Simulation summary

formula  space group  case  method  remark  computed Eg^dir [eV]
Li₂NaAuO  No. 123  -  hybrid DFT (HSE06)  -  1.987
BeZnSe₂  No. 33  -  B1WC  -  3.547
HfZrRh₂P₂  No. 160  -  GW (G0W0 from r2SCAN)  -  1.705
Cu2HgSiSe4  I-42m  -  PBEsol+D3(BJ)  doubtful: the gap is so narrow that the bands may be crossed or inverted  0.016
Mg₃ZnS₂Te₂  No. 25  -  OFR2  -  2.032
RbHS  I4mm  -  DFT (PBEsol)  -  2.711
AgSc4AlSe8  P-42m  -  DFT (r2SCAN)  -  1.964
LuInS₂  No. 194  in the ScInS₂ lattice  hybrid DFT (HSE06)  -  2.264